Computed values

Compound & Method & Remark & E_exch, barrier for swapping with a top-layer atom [eV] \\
\hline
individual Cu ad-atom on Cu(100) whose topmost layer has one in four atoms replaced by Sn & GGA-PBEsol & not checked against measurements; the adatom is partly embedded, or the surface buckles under it; probably depends on the cell's size; the added element's arrangement is assumed & 0.441 \\